Computed values

DFT-r2SCAN predicts that an unsupported (001) film with a thickness of 0.89 nm, made of AlCu3 (Pmmn) (with the a axis shorter than b, 8 atomic layers, both faces Al/Cu-terminated and cut 0.77 Å above the next Cu layer, 300 K, current along [100]) (remark: not checked against measurements) has a Sharvin conductance per unit width of 9.06 G₀/nm, a ballistic conductance normalised to cross-sectional area of 0.785 ×10¹⁵ S/m², a ratio of ballistic conductance per cross-sectional area to that of the bulk of 0.747 and an electrical conductivity normalized to the bulk value for the same constant relaxation time of 0.717.

DFT-r2SCAN predicts that a free-standing 0.45 nm thick (100) film of OsAl (Pm-3m) (3 atomic layers, both faces Al-terminated, 300 K, current along [011]) (remark: not checked against measurements; the relaxation wasn't fully converged; magnetic here, unlike the bulk, perhaps spuriously) has a ballistic conductance per unit width for a Fermi level shift of -0.2 eV of 3.44 G₀/nm, a ballistic conductance per unit width for a Fermi level shift of -0.1 eV of 3.39 G₀/nm, a ballistic conductance per unit width for a Fermi level shift of +0.1 eV of 2.97 G₀/nm and a ballistic conductance per unit width for a Fermi level shift of +0.2 eV of 2.88 G₀/nm.